Computed values

Pd7Au3Zn2 [Fmmm] / HSE06 hybrid DFT / DOS within ~0.4 eV of E_F 0.372 states/eV per atom
GaAl3N2Sb2 [Cmm2, no. 35] / AM05 / DOS within ~0.4 eV of E_F 0.238 states/eV per atom
Pd2NiZn [P4/mmm], Al substituting for Zn, 1 in 8 / DFT (PBEsol) / DOS within ~0.4 eV of E_F 0.948 states/eV per atom
Fe2CoPt7Ni4 [P4mm, no. 99], Cu-on-Ni substitution (site 3 of 4), doped with 25% copper / DFT (PBEsol) / DOS within ~0.4 eV of E_F 1.168 states/eV per atom / spin polarization P close to the Fermi level -32.21 % / net spin magnetization integrated over the cell 11.57 μB / largest atomic spin magnetic moment 2.884 μB
Pd9CuZn2 [P4/mmm, no. 123], Al-on-Zn substitution, sublattice concentration 1/8 / r2SCAN meta-GGA / DOS within ~0.4 eV of E_F 0.799 states/eV per atom
Zr2TaC2 [C2/c], neutral Zr interstitial, 30-atom cell / r2SCAN+SOC / DOS within ~0.4 eV of E_F 0.352 states/eV per atom
Rh5Pt7 [C2/m], Pd substituting for Pt (next to 6 Pt and 6 Rh), 1 in 21 / optB88-vdW / DOS within ~0.4 eV of E_F 1.613 states/eV per atom
MgFeIr2 [Fm-3m, no. 225], neutral Ir on the Mg site, 32 atoms per supercell / DFT (PBEsol) / DOS within ~0.4 eV of E_F 0.639 states/eV per atom / spin polarization P close to the Fermi level 29.41 % / net spin magnetization integrated over the cell 33.63 μB / largest atomic spin magnetic moment 3.214 μB
MgHf2Ni9 [C2/m, no. 12], Cu-on-Ni substitution (site 2 of 3), sublattice concentration 1/27 / r2SCAN meta-GGA / DOS within ~0.4 eV of E_F 0.866 states/eV per atom / spin polarization P close to the Fermi level -20.28 % / largest atomic spin magnetic moment 0.304 μB
Fe6CoPt2Ni [P4mm], Cu substituting for Fe (next to 4 Fe and 8 Pt), 16.7% Cu / OFR2 / DOS within ~0.4 eV of E_F 0.718 states/eV per atom / spin polarization P close to the Fermi level -35.45 % / net spin magnetization integrated over the cell 16.54 μB / largest atomic spin magnetic moment 2.955 μB
Zr [Fm-3m, no. 225], neutral Zr vacancy, 27 atoms per supercell / HISS / DOS within ~0.4 eV of E_F 1.077 states/eV per atom
YbAu2 [I4/mmm, no. 139], Hf-on-Yb substitution, sublattice concentration 1/9 / DFT (PBEsol) / DOS within ~0.4 eV of E_F 4.773 states/eV per atom
Ca2AgIn8 [P4/mmm] / BEEF-vdW / DOS within ~0.4 eV of E_F 0.449 states/eV per atom
Pt3Cu2Al10 [C2/m], neutral Al vacancy (site 2 of 5), 45-atom cell / BEEF-vdW (remark: doubtful: the k-mesh, or the interpolation on it, may be too coarse) / DOS within ~0.4 eV of E_F 0.369 states/eV per atom
TiMnTe4 [P-3m1], neutral Ti vacancy, 24-atom cell / rVV10 / DOS within ~0.4 eV of E_F 0.624 states/eV per atom / spin polarization P close to the Fermi level -8.61 % / net spin magnetization integrated over the cell 11.46 μB / largest atomic spin magnetic moment 3.129 μB
W, substitutional Na dopant, sublattice concentration 1/32 / DFT (PBEsol) / DOS within ~0.4 eV of E_F 0.444 states/eV per atom
V6MoFe [Pm-3], neutral V-on-Mo antisite, 32-atom cell / DFT (PBEsol) / DOS within ~0.4 eV of E_F 1.110 states/eV per atom
Al8As3PSb4 [R-3m, no. 166] / HSE06 hybrid DFT / DOS within ~0.4 eV of E_F 0.306 states/eV per atom
V2MoCr [Fm-3m, no. 225], neutral vanadium on the Cr site, 32 atoms per supercell / r2SCAN meta-GGA / DOS within ~0.4 eV of E_F 1.030 states/eV per atom
Nb5Mo7Pt2Al2 [Pm, no. 6] / HSE06 hybrid DFT / DOS within ~0.4 eV of E_F 0.724 states/eV per atom
ZrZnInAl [Pmmm, no. 47], Ag-on-In substitution, sublattice concentration 1/8 / HSE12s / DOS within ~0.4 eV of E_F 0.246 states/eV per atom
La2Ru2CGe2 [C2/m, no. 12], S-on-C substitution, sublattice concentration 1/4 / vdW-DF3-opt1 / DOS within ~0.4 eV of E_F 0.553 states/eV per atom
CaAgGe2 [Pnma, no. 62] / HSE06 hybrid DFT / DOS within ~0.4 eV of E_F 0.207 states/eV per atom
Sc4SnBiN2 [P-6m2, no. 187], neutral Bi on the Sn site, 32 atoms per supercell / HSEsol / DOS within ~0.4 eV of E_F 0.396 states/eV per atom
Pt4AuSn [P21/m, no. 11] / r2SCAN meta-GGA / DOS within ~0.4 eV of E_F 0.512 states/eV per atom
ScCo4Zn [F-43m] / HISS / DOS within ~0.4 eV of E_F 0.277 states/eV per atom / spin polarization P close to the Fermi level 41.50 % / largest atomic spin magnetic moment 2.072 μB
La3SnO3 [P-1, no. 2], S-on-O substitution (site 3 of 3), sublattice concentration 1/12 / DFT (PBEsol) (remark: doubtful) / DOS within ~0.4 eV of E_F 0.240 states/eV per atom
Sc4CoRu3C8 [I-42m] / r2SCAN meta-GGA / DOS within ~0.4 eV of E_F 0.421 states/eV per atom / E_mix (ref. ScRuC2 and ScCoC2, both P4/nmm) -0.707 meV per atom
Pt4Al3In3 [Cm, no. 8] / rSCAN / DOS within ~0.4 eV of E_F 0.190 states/eV per atom
Hf2TaNbO8 [Cmm2, no. 35], neutral O vacancy (site 3 of 4), 24 atoms per supercell / SCAN+rVV10 (remark: doubtful: the average over energy may be far from the value at the Fermi level itself, and can even change the other way) / DOS within ~0.4 eV of E_F 0.311 states/eV per atom
Sr2CaAg2Al7 [C2/m], neutral Sr interstitial, 36-atom cell / DFT (PBEsol) / DOS within ~0.4 eV of E_F 0.396 states/eV per atom
CaMg6Cu6 [C2/m, no. 12], neutral Mg vacancy (site 3 of 3), 26 atoms per supercell / DFT (PBEsol) / DOS within ~0.4 eV of E_F 0.414 states/eV per atom